Computed values

According to HSE06 on r²SCAN geometries, an O atom (bonded to 3 Ga; 2.73 Å from the defect) at an O vacancy (charge +2; the missing O was bonded to 1 In and 3 Ga; nearest metals Ga at 2.1 Å, Ga at 2.2 Å, Ga at 2.3 Å, In at 2.5 Å and Ga at 3.1 Å) in amorphous indium gallium zinc oxide with an atomic ratio of In:Ga:Zn = 1:4:1 (remark: such values missed their lab check; a learned potential made the glass; includes a lasting rearrangement of the glass) has a quadrupole coupling C_Q of ¹⁷O of 6.94 MHz.
According to r²SCAN+rVV10, a short-circuited W(110)/Hf0.5Zr0.5O2(001)/W(110) capacitor with a polar Pca2_1 film (8 cation planes thick, ordered alloy, bcc W strained to fit the film, abrupt single-domain model, polarization counted from cubic fluorite, polarized from bottom to top, with one O moved from the film's outermost layer into the electrode at the bottom interface, one per 79 Å², neutral cell, planes counted from the interface that the polarization points away from) (remark: not checked against measurements) has a density of states at the Fermi level in cation plane 2 of 0.0076 per eV per cation, a density of states at the Fermi level in cation plane 3 of 0.00040 per eV per cation and a density of states at the Fermi level in cation plane 5 of 5.1e-05 per eV per cation.
At the transition-state theory on RPBE with PBEsol's prefactor level, a lone Au adatom at a square-microfaceted A step on Zr(0001) (remark: the same calculation in r2SCAN+rVV10 missed its lab check on barriers; the program warned about an electronic state; the slab's magnetism may be an artefact; only a scale, as the barrier is under 3 kT) shows a rate per path of hopping on the terrace (400 °C) of 7.6e+10 s⁻¹.
At the r²SCAN on HSE06 geometries level, the O vacancy next to a Si-for-Hf substitution (V_{O}–Si_{Hf}) in o-hafnium oxide (Pca21) (charge +1, spin 1/2, on the O site with 4 Hf at a mean 2.18 Å, about C1 symmetry, nucleus: O with 4 Hf at 2.12 to 2.32 Å, 4.11 Å from the atom with the most spin) (remark: the electron may be partly the host's own) shows a net spin on the atom (in its Voronoi cell) of 0.046 electrons.
At the TASK level, a vacancy on the Ga site near the interface of SiO2 on both polar surfaces of Al0.25Ga0.75N (depth 5.8 Å into Al0.25Ga0.75N from interface 1 (metal-face Al0.25Ga0.75N(0001)/SiO2 interface), bonded to 4 N) (remark: one site in one model; not converged with the cell's size; an unsure charge correction; the same calculation in HSE06 missed its lab check) shows an effective correlation energy U (charge -2) of 0.43 eV.
According to HSE06, a regular Si-N bond adjacent to the Si3N4/Si(001) interface (0.5 Å into the Si from interface 1, total charge 0, reaction: among the atoms of Si-N + HF, a step that breaks F-H and forms Si-F and N-H) (remark: one path at one site in one model; not checked against measurements) has a reaction energy (final less initial state) of -0.12 eV.
At the r²SCAN with half a core hole level, an O atom (neighbours Ga at 1.83 Å (which has 5 O), In at 2.10 Å (6 O), In at 2.15 Å (5 O)) in amorphous InGaZnO4 (cooled at 3 K/ps) (defect-free, quenched sample 7, 1 eV broadening, energy scale calibrated to ZnO's measured peak) (remark: not checked against measurements; a learned potential made the glass) shows a peak cross-section of the O K-edge absorption (1st of 2 peaks) of 0.74 Mb and a peak cross-section of the O K-edge absorption (2nd of 2 peaks) of 1.06 Mb.
At the r²SCAN+rVV10 level, a short-circuited Ru(0001)/HfO2(111)/Ru(0001) capacitor with a polar Pca2_1 film (6 cation planes thick, hcp Ru strained to fit the film, abrupt single-domain model, polarization counted from cubic fluorite, with 1 O added for each outermost cation at its top interface, polarized toward the top interface, at the interface that the polarization points toward) (remark: not checked against measurements) shows an areal density of contacts from the film's O to the electrode's Ru of 26.7 per nm², a shortest length of contacts from the film's O to the electrode's Ru of 1.99 Å, a mean length of contacts from the film's O to the electrode's Ru of 2.05 Å, an areal density of contacts from the film's Hf to the electrode's Ru of 13.4 per nm², a shortest length of contacts from the film's Hf to the electrode's Ru of 3.53 Å and a mean length of contacts from the film's Hf to the electrode's Ru of 3.67 Å.
At the HSE06 level, a Mn-for-Zn substitution (Mn_{Zn}) in wurtzite zinc oxide (charge 0, spin 5/2, about C3v symmetry, nucleus: O with 3 Zn at 1.96 to 1.97 Å and 1 Mn at 2.04 Å, 2.04 Å from the atom with the most spin) shows a principal ¹⁷O hyperfine value (smallest in size) of -6.01 MHz, a principal ¹⁷O hyperfine value (middle in size) of -6.01 MHz, a principal ¹⁷O hyperfine value (largest in size) of -7.86 MHz and a core-polarization part of the isotropic ¹⁷O hyperfine coupling of 1.22 MHz.
At the r2SCAN level, a Zr-for-Ga substitution (Zr_{Ga}) in cubic gallium arsenide (net magnetization 0 μB (q = +1), 1 μB (q = 0)) (remark: this method missed its lab check) shows a transition level above valence band (+1/0) of 0.88 eV and a transition level below conduction band (+1/0) of 0.08 eV.
At the ωB97M-V/C-PCM//B3LYP-D4 level, aqueous-phase scission of the silicon–germanium bond in Si(GeH3)(SiH3)(OH)-GeH3 (a molecular model for SiGe) by the HF2⁻ ion (with 3 extra explicit water molecules and 1 M etchant, via an associative route) (remark: this method missed its lab check; no saddle was found, so a constrained structure stands in for it) shows a Gibbs energy of the second transition state relative to the separated reactants (Si-Ge breaks, 25 °C) of 53.0 kJ/mol.
According to r2SCAN, substitutional F at the O site in a-InGaZnO with In:Ga:Zn = 5:1:3 (O position, pre-defect bond distances (Å): 1.92 (Ga), 2.14 (Zn), 2.26 (In), 2.28 (In)) (remark: a learned potential made the glass; not checked against measurements; one site in one model; one of its charges may have a lower form; in a larger cell the conduction band may take its electrons) has a transition level below conduction band (+1/-1) of -1.07 eV.
According to LC-ωPBE-D3(BJ)/SMD//B3LYP-D4, Ta–O bond cleavage in TaO(OH)2-OTaO(OH)2 (a cluster model of Ta2O5) by H3PO4 in aqueous solution (no additional explicit waters, 1 M etchant, path with the incoming group binding the metal first) (remark: this method missed its lab check; the change with temperature is unreliable; the metal has fewer neighbors than in many solids, so may react far more easily than its film; the metal may hold too few waters; ωB97M-V's barriers on metals are below measured ones; forms with a further bridge, which can be much lower, were left out) has a log10 of the Eyring rate per bond in s⁻¹ (80 °C, 1 mol/L of etchant) of 2.7 and a log10 of the Eyring rate per bond in s⁻¹ (160 °C, 1 mol/L of etchant) of 4.3.
According to PBE0-D3(BJ)/SMD//B3LYP-D4 with no outer waters and a literature proton hydration energy, the acid dissociation [Au(HSO4)(H2O)] ⇌ [Au(SO4)(H2O)]⁻ + H⁺ in water (ligand, in any protonation state: sulfate) (remark: the same calculation in ωB97M-V/SMD missed its lab check; the method's mean absolute error on like measurements is 4.1 log units) has a pKa at 25 °C of -0.9.
According to DLPNO-CCSD(T)/CBS//B3LYP-D4 plus ωB97M-V/SMD solvation, the aqueous cleavage of the Si-Si bond of SiH3-SiH3 (a cluster model of silicon) by HF2⁻ (4 further explicit waters, etchant at 1 mol/L, associative path) (remark: this method missed its lab check) has a Gibbs energy barrier at 25 °C (largest rise from the reactants or any minimum reached first) of 110.6 kJ/mol and a log10 of the Eyring rate per bond in s⁻¹ (25 °C, 1 mol/L of etchant) of -6.6.
At the ωB97M-V/SMD//B3LYP-D4 level, aqueous-phase scission of the indium–oxygen bond in In(OH)2(H2O)-OIn(OH)2(H2O) (a molecular model for In2O3) by the HF2⁻ ion (1 M etchant, 3 more waters treated explicitly, bond from the metal to the incoming group forms first) (remark: this method missed its lab check; includes the metal's uptake of water; the metal may hold too few waters; forms with a further bridge, which can be much lower, were left out) shows a Gibbs energy of the reactant complex relative to the separated reactants (25 °C) of -63.5 kJ/mol, a Gibbs energy of the first transition state relative to the separated reactants (In-F forms and In-O breaks, 25 °C) of -34.3 kJ/mol and a Gibbs energy of the first intermediate relative to the separated reactants (with the bond whole and a new group other than water on the metal, 25 °C) of -83.4 kJ/mol.
According to optB86b-vdW on r²SCAN geometries, vacancy-mediated migration of Re in RuTi (Pm-3m) (substituting for Ti, as a complex with a vacant Ti site) (remark: not checked against measurements; may not be converged with the cell's size) has a solute-vacancy binding energy (positive if they attract) of 0.18 eV.
At the ωB97M-V//ωB97X-D3(BJ) level, the formation of W(BCl2O)ClF4 from WOF4 and BCl3 via gas-phase addition (remark: not checked against measurements) shows a reaction enthalpy at 298 K of -49.1 kJ/mol, a Gibbs energy of reaction at 100 °C and 1 bar of 7.1 kJ/mol, a Gibbs energy of reaction at 200 °C and 1 bar of 23.2 kJ/mol, a Gibbs energy of reaction at 300 °C and 1 bar of 39.3 kJ/mol and a Gibbs energy of reaction at 400 °C and 1 bar of 55.4 kJ/mol.
At the HSE06 level, an Os-for-Zr substitution (Os_{Zr}) in baddeleyite (zirconia) (charge -3, spin 1/2, about C1 symmetry, nucleus: Zr with 7 O at 2.05 to 2.36 Å, 3.65 Å from the atom with the most spin) (remark: not checked against measurements; this charge is never the stable one) shows a quadrupole coupling eQVzz/h of ⁹¹Zr of 29.7 MHz and a field-gradient asymmetry η of 0.77.
According to DD-PBE0 + transition-state theory with r²SCAN prefactors, interstitial H in amorphous Sn-Zn oxide (Sn:Zn = 1:1) (155-atom sample no. 2) (remark: a learned potential made the glass; the activation energy is too high, to judge by measurements on In-Ga-Zn oxides) has a log10 of the defect's diffusivity in cm²/s (charge +1, at 100 °C) of -17.2, a log10 of the defect's diffusivity in cm²/s (charge +1, at 200 °C) of -14.0, a log10 of the defect's diffusivity in cm²/s (charge +1, at 300 °C) of -11.9 and a log10 of the defect's diffusivity in cm²/s (charge +1, at 400 °C) of -10.5.
According to r2SCAN, a monolayer of SnS-type SnGeTe2 whose upper sublayer holds Ge and Te and whose lower sublayer holds Sn and Te (optimized from a polar starting geometry) (remark: not checked against measurements; another form is lower than the polar one) has a valence band maximum relative to the vacuum above of -4.562 eV and a conduction band minimum relative to the vacuum above of -3.494 eV.
According to HSE06, substitutional N at the O site in a-InGaZnO with In:Ga:Zn = 2:1:3 (O site with Ga, Zn, Ga neighbours at 1.86, 1.95, 1.95 Å in the undoped host) (remark: a learned potential made the glass; not checked against measurements, and a related check on crystals missed; one site in one model) has a transition level above valence band (+1/-1) of 1.71 eV.
At the r2SCAN level, an In atom (bonded to 5 O; to 6 O without the defect; 2.34 Å from the defect) at an O vacancy holding one H (charge -1; as H on metal; the missing O was bonded to 2 In and 2 Zn; nearest metals Zn at 2.1 Å, In at 2.2 Å, In at 2.3 Å, Zn at 2.8 Å and Zn at 3.0 Å) in amorphous In-Zn-O with In:Zn = 1:3 (remark: such values missed their lab check, which had only other elements; a learned potential made the glass; it may ionize in a larger cell; metals trap two of the electrons, and in HSE06 such forms are almost never as stable as charge +1) shows a quadrupole coupling C_Q of ¹¹⁵In of 258 MHz and a field-gradient asymmetry η of 0.30.
At the HSE06 on r²SCAN geometries level, an In atom (bonded to 4 O; to 6 O without the defect; 2.78 Å from the defect) at an O vacancy (charge 0; the missing O was bonded to 4 In; nearest metals In at 1.7 Å, In at 2.2 Å, In at 2.4 Å, In at 2.8 Å and In at 3.3 Å) in amorphous In-Ga-O with In:Ga = 3:1 (remark: such values missed their lab check, which had only other elements; a learned potential made the glass; it may ionize in a larger cell) shows a quadrupole coupling C_Q of ¹¹⁵In of -392 MHz.
According to LDA, Hf0.75Zr0.25O2 + 3.12 at.% Ge (cation basis), orthorhombic Pbca, antipolar (fully relaxed, single Hf23Zr8GeO64 SQS) (remark: not checked against measurements) has a shortest edge of the pseudocubic cell of 4.955 Å, a middle edge of the pseudocubic cell of 5.002 Å and a longest edge of the pseudocubic cell of 5.172 Å.
At the LC-ωPBE-D3(BJ)/SMD//B3LYP-D4 level, the aqueous-phase reaction between S(O)2(OH)(OOH) and SiH2(OH)(AsH2) forming H2SO4 and SiH2(OH)(OAsH2) (pure water as a continuum only, non-dissociated solutes at 1 mol/L) (remark: checked against only a few measurements) shows a Gibbs energy of reaction at 25 °C of -405.2 kJ/mol.
According to rev-vdW-DF2, Ti(N(CH3)2)2Cp adsorbed on Si/Ti-terminated C54-TiSi2(131) (axes a < b < c) (remark: this method missed its lab check) has a formation energy (against Ti(s), CH4(g), NH3(g) and H2(g)) of 4.44 eV.
At the HSE06//r²SCAN+rVV10 level, the reaction 1/2 H2(g) → H(surface) on 4H-SiC(000-1), with one H on each top C atom, after adsorbing 2.0 H per nm² (0.98 nm² cell) (remark: r2SCAN+rVV10 missed its lab check on metals; a rebuilt layer, which a real surface needn't reach; on the hexagonally stacked one of this polytype's two terraces) shows a mean reaction energy (from zero up to this coverage) of 0.36 eV.
At the r²SCAN+rVV10 level, layered hexagonal phase of ZnO with a beryllium cation fraction of 8.33%, constrained to stay flat (epitaxially strained to the (0001) plane of the wurtzite phase at 0% biaxial strain, single Zn44Be4O48 SQS) shows a mean Bader charge of Zn of 1.30 e, a mean Bader charge of Be of 1.75 e and a mean Bader charge of O of -1.34 e.
At the LAK on r²SCAN geometries level, an O atom (bonded to 2 In and 1 Zn; 3.85 Å from the defect) at an O vacancy (charge +2; the missing O was bonded to 1 In and 2 Zn; nearest metals Zn at 2.0 Å, Zn at 2.1 Å, In at 2.2 Å, Zn at 3.4 Å and Zn at 3.6 Å) in amorphous In-Zn oxide (In:Zn = 1:1) (remark: such values missed their lab check; a learned potential made the glass) shows a quadrupole coupling C_Q of ¹⁷O of 2.79 MHz.
According to LAK on r²SCAN geometries, the nearest metal to an H on metal at an O vacancy holding one H (charge -1; with two electrons trapped on metals) in amorphous Ga-Zn-O with Ga:Zn = 1:1 (remark: such values missed their lab check; a learned potential made the glass; some sites may ionize in a larger cell; some sites include a lasting rearrangement of the glass) has a size of the quadrupole coupling C_Q of ⁷¹Ga (mean over 11 sites where that is Ga) of 17.9 MHz, a size of the quadrupole coupling C_Q of ⁷¹Ga (lowest of 11 sites where that is Ga) of 9.1 MHz, a size of the quadrupole coupling C_Q of ⁷¹Ga (highest of 11 sites where that is Ga) of 30.0 MHz and a scatter (1σ) of the size of the quadrupole coupling C_Q of ⁷¹Ga (over 11 sites where that is Ga) of 5.6 MHz.
At the r²SCAN+rVV10 level, an isolated Mn adatom on strained Rh(111) (in-plane ε_xx = ε_yy = −3%) (remark: this method missed its lab check on metal adatoms; the slab's magnetism may be an artefact) shows an adsorption energy from the free atom (negative if bound) of -3.654 eV.